First-principles data

h-BN (P63/mmc), vacancy of N next to interstitial H, at the measured lattice, charge +1, spin 1/2, about Cs symmetry by PBEsol on HSE06 geometries (remark: this charge is never the stable one) → integrated spin density summed over all B sites 0.72 electrons, integrated spin density summed over all H sites 0.13 electrons, integrated spin density summed over all N sites 0.15 electrons